DFT results

* sublimation Cu3(C4H2F3N2)3(s) → Cu3(C4H2F3N2)3(g) (C4H2F3N2 has SMILES FC(F)(F)c1cc[n-]n1), molecular crystal, sp. gr. P21/c, Z(primitive) = 8: r2SCAN-D4//rev-vdW-DF2 (remark: the same calculation in rev-vdW-DF2 missed its lab check on differences between like compounds) electronic sublimation energy (no vibrational corrections) 177.9 kJ/mol, subl. enthalpy (298 K, ΔE$_{static}$ − 2RT approximation) 173.0 kJ/mol, D4 contribution to ΔE$_{sub}$ (static) 94.8 kJ/mol